{"formula": "tetragonal arsenic(V) oxide", "xc": "r²SCAN", "density [g/cm3]": 4.44, "expt.": "As2O5 (amorphous): density 4.32 g/cm³ (298 K)"}
{"formula": "Au3Si", "sg": "Pmmn", "xc": "r²SCAN", "density [g/cm3]": 14.6}